Crystal; Symmetry; System; Theory; Result
tetragonal AuRuNb2; I4/mmm; Mössbauer signal from 197Au nuclei; r2SCAN; "Au Mössbauer ΔE_Q 0.29 mm/s; electric field gradient (EFG) V_zz at gold nuclei 2.70 ×10²¹ V/m²; asymmetry parameter η of the Au EFG tensor 0.00"
rhombohedral AuIr2RuLa6; R3; Mössbauer signal from 197Au nuclei; r2SCAN; "Au Mössbauer ΔE_Q -1.29 mm/s; electric field gradient (EFG) V_zz at gold nuclei -12.2 ×10²¹ V/m²; asymmetry parameter η of the Au EFG tensor 0.00"
orthorhombic AuMgCsS2; Cmme; Mössbauer signal from 197Au nuclei; r²SCAN+rVV10; "Au Mössbauer ΔE_Q -5.80 mm/s; electric field gradient (EFG) V_zz at gold nuclei -52.4 ×10²¹ V/m²; asymmetry parameter η of the Au EFG tensor 0.52"
tetragonal IrNiTa2; I4/mmm; Mössbauer signal from 193Ir nuclei; r2SCAN; "Ir Mössbauer ΔE_Q -2.25 mm/s; electric field gradient (EFG) V_zz at iridium nuclei -14.6 ×10²¹ V/m²; asymmetry parameter η of the Ir EFG tensor 0.00"
orthorhombic Au2Ba6As; Pnnm; Mössbauer signal from 197Au nuclei; r2SCAN; "Au Mössbauer ΔE_Q 0.77 mm/s; electric field gradient (EFG) V_zz at gold nuclei 7.22 ×10²¹ V/m²; asymmetry parameter η of the Au EFG tensor 0.04"
hexagonal PdIrLa2P2; P-6m2; Mössbauer signal from 193Ir nuclei; r2SCAN; "Ir Mössbauer ΔE_Q 5.58 mm/s; electric field gradient (EFG) V_zz at iridium nuclei 36.2 ×10²¹ V/m²; asymmetry parameter η of the Ir EFG tensor 0.00"
hexagonal AuZr5Sb3; P63/mcm; Mössbauer signal from 197Au nuclei; r2SCAN; "Au Mössbauer ΔE_Q 0.41 mm/s; electric field gradient (EFG) V_zz at gold nuclei 3.86 ×10²¹ V/m²; asymmetry parameter η of the Au EFG tensor 0.00"
monoclinic Zn2Au2Ag; C2/m; Mössbauer signal from 197Au nuclei; r2SCAN; "Au Mössbauer ΔE_Q -0.70 mm/s; electric field gradient (EFG) V_zz at gold nuclei -6.19 ×10²¹ V/m²; asymmetry parameter η of the Au EFG tensor 0.66"
monoclinic IrCd2Li3O6; C2/m; Mössbauer signal from 193Ir nuclei; r2SCAN; "Ir Mössbauer ΔE_Q 0.89 mm/s; electric field gradient (EFG) V_zz at iridium nuclei 5.62 ×10²¹ V/m²; asymmetry parameter η of the Ir EFG tensor 0.44"
tetragonal Pt2IrRh3; P4/mmm; Mössbauer signal from 193Ir nuclei; r2SCAN; "Ir Mössbauer ΔE_Q -0.19 mm/s; electric field gradient (EFG) V_zz at iridium nuclei -1.25 ×10²¹ V/m²; asymmetry parameter η of the Ir EFG tensor 0.00"
tetragonal IrNbTa2; P42/mmc; Mössbauer signal from 193Ir nuclei; r2SCAN; "Ir Mössbauer ΔE_Q 0.68 mm/s; electric field gradient (EFG) V_zz at iridium nuclei 4.07 ×10²¹ V/m²; asymmetry parameter η of the Ir EFG tensor 0.73"
tetragonal In2Cu2PdIrTi2; P-4m2; Mössbauer signal from 193Ir nuclei; r2SCAN; "Ir Mössbauer ΔE_Q -0.05 mm/s; electric field gradient (EFG) V_zz at iridium nuclei -0.33 ×10²¹ V/m²; asymmetry parameter η of the Ir EFG tensor 0.00"
monoclinic AuPt4La7; Cm; Mössbauer signal from 197Au nuclei; r2SCAN; "Au Mössbauer ΔE_Q -1.45 mm/s; electric field gradient (EFG) V_zz at gold nuclei -13.5 ×10²¹ V/m²; asymmetry parameter η of the Au EFG tensor 0.25"
MnRh4AuGa2; P4/mmm; 197Au Mössbauer spectrum; r2SCAN; "Au Mössbauer ΔE_Q -0.23 mm/s; electric field gradient (EFG) V_zz at gold nuclei -2.18 ×10²¹ V/m²; asymmetry parameter η of the Au EFG tensor 0.00"
CoIr2Pd; R-3m; 193Ir Mössbauer spectrum; r2SCAN; "Ir Mössbauer ΔE_Q 0.63 mm/s; electric field gradient (EFG) V_zz at iridium nuclei 4.11 ×10²¹ V/m²; asymmetry parameter η of the Ir EFG tensor 0.00"
monoclinic Ir2NiF8; C2/m; Mössbauer signal from 193Ir nuclei; r2SCAN; "Ir Mössbauer ΔE_Q -4.24 mm/s; electric field gradient (EFG) V_zz at iridium nuclei -25.2 ×10²¹ V/m²; asymmetry parameter η of the Ir EFG tensor 0.75"
tetragonal Zn5AuPt4; P4/mmm; Mössbauer signal from 197Au nuclei; r2SCAN; "Au Mössbauer ΔE_Q 1.15 mm/s; electric field gradient (EFG) V_zz at gold nuclei 10.9 ×10²¹ V/m²; asymmetry parameter η of the Au EFG tensor 0.00"
orthorhombic IrSr2BaO5; Immm; Mössbauer signal from 193Ir nuclei; r2SCAN; "Ir Mössbauer ΔE_Q 2.69 mm/s; electric field gradient (EFG) V_zz at iridium nuclei 17.4 ×10²¹ V/m²; asymmetry parameter η of the Ir EFG tensor 0.16"
Sr2IrCuIn4; Amm2; 193Ir Mössbauer spectrum; r2SCAN; "Ir Mössbauer ΔE_Q 2.09 mm/s; electric field gradient (EFG) V_zz at iridium nuclei 13.4 ×10²¹ V/m²; asymmetry parameter η of the Ir EFG tensor 0.26"
rhombohedral Au3LaF12; R-3c; Mössbauer signal from 197Au nuclei; r2SCAN; "Au Mössbauer ΔE_Q -2.07 mm/s; electric field gradient (EFG) V_zz at gold nuclei -19.4 ×10²¹ V/m²; asymmetry parameter η of the Au EFG tensor 0.14"
tetragonal Pd4IrTi5; P4/mmm; Mössbauer signal from 193Ir nuclei; r2SCAN; "Ir Mössbauer ΔE_Q 1.11 mm/s; electric field gradient (EFG) V_zz at iridium nuclei 7.19 ×10²¹ V/m²; asymmetry parameter η of the Ir EFG tensor 0.00"
orthorhombic Au2EuCaGe2; Imm2; Mössbauer signal from 197Au nuclei; r2SCAN; "Au Mössbauer ΔE_Q 4.39 mm/s; electric field gradient (EFG) V_zz at gold nuclei 41.4 ×10²¹ V/m²; asymmetry parameter η of the Au EFG tensor 0.07"
AuSbTe; C2/c; 197Au Mössbauer spectrum; r²SCAN+rVV10; "Au Mössbauer ΔE_Q 2.79 mm/s; electric field gradient (EFG) V_zz at gold nuclei 25.1 ×10²¹ V/m²; asymmetry parameter η of the Au EFG tensor 0.54"
tetragonal AuCuCaSi2; I-4m2; Mössbauer signal from 197Au nuclei; r2SCAN; "Au Mössbauer ΔE_Q -0.48 mm/s; electric field gradient (EFG) V_zz at gold nuclei -4.51 ×10²¹ V/m²; asymmetry parameter η of the Au EFG tensor 0.00"
WNiIr2; Pmmm; 193Ir Mössbauer spectrum; r2SCAN; "Ir Mössbauer ΔE_Q 0.81 mm/s; electric field gradient (EFG) V_zz at iridium nuclei 5.14 ×10²¹ V/m²; asymmetry parameter η of the Ir EFG tensor 0.34"
MgAu2Al; P63/mmc; 197Au Mössbauer spectrum; r2SCAN; "Au Mössbauer ΔE_Q -0.78 mm/s; electric field gradient (EFG) V_zz at gold nuclei -7.39 ×10²¹ V/m²; asymmetry parameter η of the Au EFG tensor 0.00"
Ti2AuSn; I4/mmm; 197Au Mössbauer spectrum; r2SCAN; "Au Mössbauer ΔE_Q -2.81 mm/s; electric field gradient (EFG) V_zz at gold nuclei -26.5 ×10²¹ V/m²; asymmetry parameter η of the Au EFG tensor 0.00"
Hf3IrC; Cmcm; 193Ir Mössbauer spectrum; r2SCAN; "Ir Mössbauer ΔE_Q 5.37 mm/s; electric field gradient (EFG) V_zz at iridium nuclei 32.5 ×10²¹ V/m²; asymmetry parameter η of the Ir EFG tensor 0.66"
tetragonal AuAgCs2H6; I4/mmm; Mössbauer signal from 197Au nuclei; r2SCAN; "Au Mössbauer ΔE_Q 9.23 mm/s; electric field gradient (EFG) V_zz at gold nuclei 87.0 ×10²¹ V/m²; asymmetry parameter η of the Au EFG tensor 0.00"
trigonal Ir2RhNi2; P-3m1; Mössbauer signal from 193Ir nuclei; r2SCAN; "Ir Mössbauer ΔE_Q 0.85 mm/s; electric field gradient (EFG) V_zz at iridium nuclei 5.52 ×10²¹ V/m²; asymmetry parameter η of the Ir EFG tensor 0.00"
monoclinic Zn8AuNi2; C2/m; Mössbauer signal from 197Au nuclei; r2SCAN; "Au Mössbauer ΔE_Q -1.08 mm/s; electric field gradient (EFG) V_zz at gold nuclei -10.2 ×10²¹ V/m²; asymmetry parameter η of the Au EFG tensor 0.05"
cubic SnAu4Sb; F-43m; Mössbauer signal from 197Au nuclei; r2SCAN; "Au Mössbauer ΔE_Q -2.92 mm/s; electric field gradient (EFG) V_zz at gold nuclei -27.5 ×10²¹ V/m²; asymmetry parameter η of the Au EFG tensor 0.00"